With SevenNet-0 (machine-learned potential), we obtain for MoPtNi2 intermetallic in I4/mmm (remark: doubtful: it relaxed to a cell whose proportions differ from the given one's by over 8%) a bulk modulus of 231 GPa.
Calculations on ZrTiGe (zirconium titanium germanide) in I4/mmm with HSE (remark: doubtful: it includes the strain energy of another functional's geometry) yield an energy relative to the P-62m structure of 45.81 meV/atom.
Calculations on RbAuSe (rubidium gold selenide) in Cmcm with HSE06@PBE yield a theoretical band gap of 2.62 eV.
With HSE, we obtain for CaCo2SiGa in I4mm (on the lattice of CaCo2SiSb) a lowest optical phonon at the zone centre (negative if imaginary) of 147.9 cm⁻¹.
With DD-RSH-CAM, we obtain for chalcopyrite ZnSiAs2 in I-42d a theoretical smallest direct gap of 1.701 eV. In the lab, it shows a smallest direct gap of 2.13 eV (chalcopyrite, 300 K, A transition, pseudodirect material).
With PET-OMat-S (machine-learned potential), we obtain for In2Ga4N3Sb3 in P3m1 (remark: without LO-TO splitting) a highest zone-center phonon of 571 cm-1.
Calculations on CdBi4Sb4Se in R3m (on the lattice of CdIn4Sb4Se) with vdW-DF3-opt2 yield a theoretical band gap of 0.00 eV.
Calculations on InYO2 (indium yttrium oxide) in R-3m with r²SCAN yield a formation energy of -1.83 eV/atom.
Calculations on CsIBr2 in P63/mmc with SCAN yield a theoretical smallest direct gap of 2.386 eV.
Calculations on SnPtO4 (tin platinum oxide) in Cmmm with B1WC (remark: doubtful) yield a theoretical band gap of 1.14 eV.
With r²SCAN, we obtain for Na2RhO2F in P-3m1 a static dielectric constant of 7.6.
Calculations on YCuSn intermetallic in P63mc (on the lattice of YAuSn) with HSE yield a theoretical band gap of 0.00 eV.
Calculations on CaAl2S4 (calcium aluminum sulfide) in I422 with PBEsol+SOC (remark: without LO-TO splitting) yield a highest zone-center phonon of 507 cm-1.
Calculations on MoAlB4 (molybdenum aluminum boride) in P6/mmm (-2.4% uniaxial strain along [1-100]) with OFR2 yield a density of states within about 0.2 eV of the Fermi level of 0.367 states/eV per atom, an energy relative to the unstrained cell of 8.434 meV/atom and a uniaxial stress, positive in tension of -13.02 GPa.
With r²SCAN, we obtain for TeO3 in P6322 (remark: without LO-TO splitting) a highest zone-center phonon of 814 cm-1.
With vdW-DF2, we obtain for Ca2P (calcium phosphide) in R-3m a density of states within about 0.4 eV of the Fermi level of 0.549 states/eV per atom.
With rSCAN, we obtain for Pt3Al in Pm-3m a density of states within about 0.2 eV of the Fermi level of 0.677 states/eV per atom and a mean Fermi velocity of 4.054 10⁵ m/s.
Calculations on HfPb2 in Cmcm with TM yield a volume of 24.4 Å³/atom.
With GGA-PBEsol, we obtain for Mn2FeCoAs8 (manganese iron cobalt arsenide) in C2/m a mean distance from Fe to its 6 nearest neighbours of 2.346 Å and a mean distance from Co to its 6 nearest neighbours of 2.360 Å.
Calculations on LuOH in R-3m with GGA-PBEsol yield a static dielectric constant of 15.0.
Calculations on In3BN3P in P3m1 (+1% biaxial strain in the (11-20) plane) with HSE yield a theoretical band gap of 0.00 eV.
Calculations on LiCu2VSe4 (lithium copper vanadium selenide) in P-42m with BLYP yield an electron effective mass of 3.02 m_e.
Calculations on CoGeSi in P21/m with HISS yield a density of states within about 0.2 eV of the Fermi level of 0.199 states/eV per atom.
With HSE, we obtain for ordered CdS0.5Te0.5 in I-42d a volume of 30.0 Å³/atom.